First-principles data

We ran r²SCAN+rVV10 on a cluster of 5 Mo atoms on the bare IrO2(110) surface (lowest-energy 3D or upright configuration) (remark: the thin slab distorts) and found that its shortest Mo-Mo distance in the cluster is 2.30 angstrom, its minimum distance to surface O atoms is 1.95 angstrom, its overall charge state of the cluster from Bader charge analysis is 3.62 e, its cluster net spin magnetic moment from Hirshfeld analysis is 1.7 Bohr magnetons and its cluster adhesion energy referenced to the unrelaxed gas-phase cluster in its supported shape (positive means bound) is 17.21 eV.